We ran transition-state theory on r2SCAN+rVV10 (no better than guessing on published processes) on the initial uptake of MoCl5 after the inhibitor aniline (100 Pa; a full layer wherever it stays) on bare Mo(110) versus amorphous Si3N4 with 4.3 F and 4.3 NH per nm² (precursor at 10 Pa) (remark: this method missed its lab check on sticking probabilities; first steps on ideal surfaces, not a film's selectivity; one patch of a glass that a learned potential made; the limits are for a further step that takes 1 s or no time; the slab has a lower form; this approach missed its lab check on selectivity) and found that its lower limit of log10 of the uptake rate on Mo(110) over that on fluorinated Si3N4 (250 °C) is 0.5, its lower limit of log10 of the uptake rate on Mo(110) over that on fluorinated Si3N4 (400 °C) is -0.5, its lower limit of log10 of the uptake rate on Mo(110) over that on fluorinated Si3N4 (550 °C) is -0.5, its upper limit of log10 of the uptake rate on Mo(110) over that on fluorinated Si3N4 (250 °C) is 3.7, its upper limit of log10 of the uptake rate on Mo(110) over that on fluorinated Si3N4 (400 °C) is 3.8 and its upper limit of log10 of the uptake rate on Mo(110) over that on fluorinated Si3N4 (550 °C) is 3.9.